With DFT-LDA, we obtain for cubic PtTi$_3$ (Pm-3n, cubic) a heat of formation of -0.71 eV/atom.

With DD-RSH-CAM, we obtain for trigonal PdCsO$_6$I (P312, trigonal) a theoretical E$_g$ of 5.24 eV.

With rVV10, we obtain for trigonal Zn$_2$SeCl$_2$ (P-3m1, trigonal) (using the Zn$_2$SCl$_2$ cell parameters) a minimum optical phonon frequency ω$_{min}$ at the Γ point (imaginary modes negative) of 51.16 cm^-1.

Calculations on tetragonal AlPt$_6$Sc (P4/mmm, tetragonal) with DFT (PBEsol) yield an elastic stiffness c33 of 336.0 GPa, an elastic stiffness c44 of 124.4 GPa, a Poisson's ratio ν$_H$ in the Hill approximation of 0.320, a longitudinal sound speed in the polycrystalline material of 4.644 km/s, a speed of sound (shear waves, polycrystal) of 2.391 km/s and a Debye characteristic temperature from elastic data of 323.2 K.

With DFT-LDA, we obtain for trigonal Mo$_2$WTaN$_4$ (P-3m1, trigonal) (at p = 12 GPa) a near-Fermi-level density of states (DOS, window half-width ≈ 0.2 eV) of 0.314 states/eV per atom.

With PET-MAD-S 1.6 (machine-learned potential), we obtain for Ti3Mo3Ge2Si (P-62m) (-2% uniaxial strain along [0001]) (remark: without LO-TO splitting) a highest optical phonon frequency at Γ of 436 cm^-1.

With DFT (PBEsol), we obtain for monoclinic NbBiBa$_2$O$_6$ (C2/m, monoclinic) (remark: doubtful: two programs disagree under PBEsol) a low-frequency dielectric constant of 142.2.

Calculations on trigonal Ti$_2$MoSiC$_4$ (P3m1, trigonal) with r2SCAN+rVV10 yield a heat of formation of -0.08 eV/atom.

Calculations on tetragonal MgNbTi$_2$ (P4/mmm, tetragonal) (using the Ti$_2$NbIn cell parameters) with r2SCAN meta-GGA yield an in-plane ρλ product of 8.923 10⁻¹⁶ Ω m² and an out-of-plane (c-axis) ρλ product of 11.57 10⁻¹⁶ Ω m².

With DFT (PBEsol), we obtain for hexagonal Pd$_3$Ir$_3$Ge$_2$Si (P-6, hexagonal) a cell volume per atom of 14.6 A^3/atom.

Calculations on cubic Re-Sn compound Re<sub>3</sub>Sn (Pm-3n, no. 223) with HSE12 yield a theoretical E$_g$ of 0.00 eV.

With WC, we obtain for rhombohedral LaCaAsTe (R3m, rhombohedral) a m$_e$* of 0.35 mₑ.

With PBEsol+DMFT, we obtain for tetragonal NbW$_3$Si$_8$ (P4/mmm, tetragonal) a largest paramagnetic-state d-shell local moment at long times of 0.083 μ_B, a maximum instantaneous local moment of a d shell of 1.708 μ_B and a m*/m$_{band}$ of 1.027.

With M05-2X, we obtain for cubic AgCaAs (F-43m, cubic) a theoretical E$_g$^dir of 2.775 eV.

With r2SCAN+SOC, we obtain for trigonal AuPd (P-3m1, trigonal) a near-Fermi-level density of states (DOS, window half-width ≈ 0.2 eV) of 0.926 states/eV per atom and an average Fermi velocity of 3.688 10⁵ m/s.

Calculations on hexagonal Hf$_4$SiC$_2$P (P-6m2, hexagonal) with DFT (PBEsol) yield a minimum optical phonon frequency ω$_{min}$ at the Γ point (imaginary modes negative) of 75.53 cm^-1, an e-ph resistivity at 300 K (I ∥ ab) of 23.70 uOhm cm, a ρ$_{ph}$(300 K) along c of 68.40 uOhm cm, an electron-phonon coupling strength λ of 0.352 and a mean free path l$_e$ of conduction electrons at 300 K of 6.725 nm.

Calculations on NbPt (Pmma) (+1.8% shear strain between [010] and [001]) with SG4 (remark: without LO-TO splitting) yield a highest optical phonon frequency at Γ of 217 cm^-1.

Calculations on tetragonal Ru$_2$TaMg (P4/mmm, tetragonal) with r2SCAN meta-GGA yield a lattice constant a of 3.128 angstrom, a c lattice constant of 6.255 angstrom, a mass per unit volume of 11.05 g/cm^3 and a ⟨d$_{NN}$⟩ of 2.692 angstrom.

With TPSS, we obtain for rhombohedral CdPb$_3$STe$_3$ (R3m, rhombohedral) a theoretical E$_g$ of 0.62 eV.

With AM05, we obtain for triclinic Ag$_4$S$_3$O$_3$ (P1, triclinic) (remark: doubtful: it includes the strain energy of another functional's geometry) a mixing enthalpy with respect to Fdd2 Ag$_2$O$_3$ and Fdd2 Ag$_2$S$_3$ of 30.18 meV/atom.

Calculations on orthorhombic Sn$_2$MnTiO$_8$ (Immm, orthorhombic) with r2SCAN meta-GGA yield a heat of formation of -2.22 eV/atom.

Calculations on orthorhombic Al$_3$GaInN$_5$ (Imm2, orthorhombic) with r2SCAN meta-GGA yield a heat of formation of -1.07 eV/atom.

Calculations on triclinic GaKGeSeS$_3$ (P1, triclinic) with HSE06 hybrid DFT yield a theoretical E$_g$^dir of 3.513 eV.

Calculations on Sc2PdAu3 (P4mm) with vdW-DF-cx yield a near-Fermi-level density of states (DOS, window half-width ≈ 0.4 eV) of 0.443 states/eV per atom.